Calculated properties

TlPb2PuBr8 (P2/m) | r2SCAN+rVV10 shifted to the HSE06 gap | principal refractive index at 589 nm (axis inclined 11° to c): 1.98 | refractive index at 589 nm for light polarized at 11° to a: 2.01 | refractive index at 589 nm for light polarized along b: 2.02